Calculated properties

Crystal; System; Functional; Remark; Result
In₂S₃ monolayer (α-In₂Se₃ prototype); under +2% biaxial strain, relaxed from a polar initial structure, fourfold-coordinated metal at the bottom and sixfold-coordinated metal on top; DFT-PBEsol; not checked against measurements; "lattice constant 3.938 Å; thickness between its outer atomic planes 6.25 Å; height of the middle anion above the metals' mean 0.405 Å; out-of-plane 2D polarization (positive upward) -12.96 pC/m; electrostatic potential step (vacuum above minus below) -1.464 V; mean in-plane 2D stress (positive if tensile) 2.05 N/m"
hydroxylated m-ZrO₂(-111) slab with 4.5 bridge-bonded OH per nm² of surface; "C atom (bonded to H and 2 C; one of 3 alike) of intact adsorbed pyridine, surface coverage 0.75 nm⁻²"; r2SCAN ΔSCF on r2SCAN+rVV10 geometries; its lab check passed, but had no case like this; core-level C 1s binding energy (from the vacuum level of the adsorbate-free surface, calibrated to one measured line) 290.36 eV
intralayer interstitial C in free-standing monolayer MoTe₂ (2H phase); -; rev-vdW-DF2; not checked against measurements; formation energy when neutral (from graphite) 2.50 eV
the gas-phase reaction Ti(N(CH3)2)2Cl2 → Ti(CH3NCH2)(N(CH3)2)Cl2 + H; -; a collision-limit estimate on ωB97M(2)//PBE0-D3(BJ) with Lindemann falloff; not checked against measurements; log10 of an upper bound on the rate constant in s⁻¹ (300 °C, in 100 Pa of N2) -14.6
clean Si(001)-2×1, calculated in a cell of four dimers; reaction PH3(g) → PH2* + H* (dissociative adsorption) at the two atoms of one dimer (bare Si and bare Si), 1.18 nm² cell; r2SCAN+rVV10; -; "length of the new P-Si bond in the product 2.27 Å; length of the new H-Si bond in the product 1.49 Å"
hcp Ru(0001) / Ti-terminated C49 TiSi2(010) junction; bottom-to-top order, 12:6 surface-cell match, maximum strain 1.8%, 14° twist between close-packed rows of successive crystals; DFT-PBEsol; "the same calculation in r2SCAN missed its lab check; an idealized interface"; work of adhesion (between the lower Ru and the upper TiSi2) 4.27 J/m²
initially bare Al(110), after adsorbing 4.4 F per nm²; 0.90 nm² cell; rev-vdW-DF2//r2SCAN+rVV10; "a rebuilt layer, which a real surface needn't reach; r2SCAN+rVV10 missed its lab check on level shifts"; "work function 5.04 eV; change in work function from the unmodified surface 0.78 eV"
amorphous gallium zinc oxide with an atomic Ga:Zn ratio of 1:1; "H atom (neighbours Ga at 1.61 Å (which has 3 O), Zn at 1.86 Å (3 O); nearest O at 2.63 and 2.66 Å) at an O vacancy holding one H (charge 0; as H on metal; the missing O was bonded to 2 Ga and 2 Zn; nearest metals Ga at 1.8 Å, Ga at 1.8 Å, Zn at 2.3 Å, Zn at 2.3 Å and Zn at 3.5 Å)"; DFT-r2SCAN; "not checked against measurements; a learned potential made the glass; this form is never the stable one in HSE06"; "isotropic ¹H hyperfine coupling 82.8 MHz; principal ¹H hyperfine value (smallest in size) 78.4 MHz; principal ¹H hyperfine value (middle in size) 79.9 MHz; principal ¹H hyperfine value (largest in size) 90.1 MHz"
clean (010)-oriented NiSi surface (Pnma convention, b shorter than a and c); "C atom (in C4F5; bonded to 2 F and C) of reacted hexafluorobutadiene (split into C4F5 (on Ni and Si) and F (on Si)), surface coverage 0.89 nm⁻²"; RPBE ΔSCF on r2SCAN+rVV10 geometries; "its lab check passed, but had no case like this; the thin slab distorts; the surface is metastable, as it has a lower form; other products may be lower"; core-level C 1s binding energy (from the Fermi level, calibrated to one measured line) 287.22 eV
B20 cobalt monosilicide; manganese-for-cobalt substitution; DFT-PBEsol; not checked against measurements; "lowest principal value of the elastic dipole (positive if it expands the crystal) 1.7 eV; middle principal value of the elastic dipole (positive if it expands the crystal) 2.9 eV; highest principal value of the elastic dipole (positive if it expands the crystal) 2.9 eV"
gaseous MnCl(CO)2; name: dicarbonylchloromanganese; ωB97M-V//ωB97X-D3(BJ); -; change in the cation's energy on relaxing from the neutral's geometry -0.56 eV
single gas-phase pair of neutral Sc and Sn atoms; lowest-energy state found, with respect to the isolated atoms; scalar-relativistic ωB97M-V; not checked against measurements; "interaction energy (2 Å apart) 2.269 eV; interaction energy (2.2 Å apart) 0.448 eV; interaction energy (2.4 Å apart) -0.744 eV"
a-InGaZnO₄ obtained at a quenching rate of 270 K ps⁻¹; Ga atom (bonded to 4 O at 1.81 to 1.90 Å), defect-free quenched configuration #1; LAK on r2SCAN geometries; "such values missed their lab check; a learned potential made the glass"; quadrupole coupling C_Q of ⁷¹Ga 18.2 MHz
the aqueous cleavage of the Si-Si bond of Si(OH)-Si across the dimer of a nine-atom cage cut from Si(100) and capped with H (a cluster model of silicon) by HF2⁻; 3 further explicit waters, etchant at 1 mol/L, associative path; LC-ωPBE-D3(BJ)/SMD//B3LYP-D4; this method missed its lab check; "Gibbs energy of the reactant complex relative to the separated reactants (25 °C) 18.5 kJ/mol; Gibbs energy of the first transition state relative to the separated reactants (Si-F forms and 2 H transfers, 25 °C) 59.3 kJ/mol; Gibbs energy of the first intermediate relative to the separated reactants (adduct, 25 °C) 47.2 kJ/mol; Gibbs energy of the second transition state relative to the separated reactants (Si-Si breaks, 25 °C) 64.5 kJ/mol; Gibbs energy of the second intermediate relative to the separated reactants (with the bond broken and a new group on the center, 25 °C) 54.1 kJ/mol; Gibbs energy of the third transition state relative to the separated reactants (H transfer, 25 °C) 59.5 kJ/mol"
the gas-phase dissociation SiHEt⁺ → SiEt + H⁺; -; ωB97M-V//ωB97X-D3(BJ); not checked against measurements; dissociation energy at 0 K 8.65 eV
sellaite (magnesium fluoride); phosphorus-for-fluorine substitution; DFT-HSE06; a further charge may be stable; "highest stable charge 4 e; lowest stable charge -2 e"